Computed values

Within HSE06, H_i in amorphous InGaZnO$_4$ generated with a cooling rate of 270 K/ps (sample-averaged value) (remark: a learned potential made the glass; not checked against measurements; the RPA puts such levels lower in energy; some of its traps are shallow in r2SCAN, and may ionise in a larger cell) is found to have a depth of the thermodynamic transition level ε(+1/-1) below the CBM, using the most stable site for each charge of -0.43 eV.